Simulation summary

Within DFT-HSE06, oxygen vacancy near the a-HfO2/a-In2O3 interface (1.3 Å into the amorphous In2O3 from interface 1, total charge +2, reaction: H in the O vacancy + H on a nearby anion → the vacancy + H2) (remark: one path at one site in one model; the reactants have a lower arrangement; not checked against measurements) is found to have a forward activation energy of 0.59 eV and a reaction energy, ΔE of 0.34 eV. the •Si≡O3 defect near the interface of SiO2 on Si-strained Si0.75Ge0.25(110) (4.3 Å into the amorphous SiO2 from interface 2, total charge 0, reaction: Si• + HF → Si-F + H) was studied in HISS (remark: one path at one site in one model; not checked against measurements), where its forward activation energy equals 0.88 eV, its E_a,rev equals 1.94 eV and its reaction energy, ΔE equals -1.06 eV. a regular Al-O bond near the interface of orthorhombic Hf0.5Zr0.5O2(100) on amorphous Al2O3 (1.1 Å into the amorphous Al2O3 from interface 1, total charge 0, reaction: Al-O + H2 → Al-H + H-O) was studied in DFT-HSE06 (remark: one path at one site in one model; not checked against measurements), where its forward activation energy equals 0.59 eV, its E_a,rev equals 0.45 eV and its reaction energy, ΔE equals 0.14 eV. Within LC-ωPBE, a Si dangling bond backed by two Si and one Ge near the SiO2/Si0.5Ge0.5(001) interface, with the Si0.5Ge0.5 strained to Si (0.8 Å into the Si0.5Ge0.5 from interface 2, total charge 0, reaction: Si• + H2 → Si-H + H) (remark: one path at one site in one model; the released atom ends up bonded, not free; the same calculation in HSE06 missed its lab check) is found to have a forward activation energy of 1.13 eV. a C dangling bond (three Si back bonds) near the interface of SiO2 with the polar faces of 4H-SiC (0.8 Å into the 4H-SiC from interface 2, the C face, (000-1), of 4H-SiC against SiO2, total charge 0, reaction: C• + HF → C-F + H) was studied in RPBE (remark: one path at one site in one model; not checked against measurements), where its forward activation energy equals 2.34 eV, its E_a,rev equals 0.92 eV and its reaction energy, ΔE equals 1.42 eV. Within DFT-r2SCAN, the •Si≡Si3 defect near the Al2O3/Si(001) interface (0.9 Å into the Si from interface 1, the upper (001) face of Si against Al2O3, total charge +1, reaction: Si-H + H on an anion → bare Si + H2) (remark: one path at one site in one model; the same calculation in HSE06 missed its lab check) is found to have a forward activation energy of 1.81 eV. oxygen vacancy near the a-Al2O3/a-In3GaZn2O8 interface (0.4 Å into the amorphous In3GaZn2O8 from interface 1, total charge 0, reaction: the O vacancy + H2 → 2 H on its cations) was studied in DFT-r2SCAN (remark: one path at one site in one model; not checked against measurements), where its forward activation energy equals 0.74 eV, its E_a,rev equals 1.29 eV and its reaction energy, ΔE equals -0.54 eV. a •Si≡O_3 centre near the Si(001)/SiO2 interface (model 4) (3.8 Å into the amorphous SiO2 from interface 1, total charge 0, reaction: Si• + H2 → Si-H + H) was studied in r2SCAN+rVV10 (remark: one path at one site in one model; the same calculation in HSE06 missed its lab check), where its forward activation energy equals 0.41 eV, its E_a,rev equals 0.12 eV and its reaction energy, ΔE equals 0.28 eV.